Calculated properties

Q: What does DFT-r2SCAN give for Hf6CoSb2 [P-62m, #189]?
A: The mean interband ε2 from 800 to 2500 nm is 30.

Task: estimate the DFT-r2SCAN result for PdAu8In2 [C2/m, #12].
Answer: mean interband ε2 from 800 to 2500 nm 32